CH₃C(CH₃)O* on Co(0001); optB88-vdW//rev-vdW-DF2 (remark: the same calculation in rev-vdW-DF2 missed its lab check on binding energies); G_ads (harmonic), 10 Pa, 200 °C: 0.45 eV; G_ads (harmonic), 10 Pa, 300 °C: 0.74 eV; G_ads (harmonic), 10 Pa, 400 °C: 1.02 eV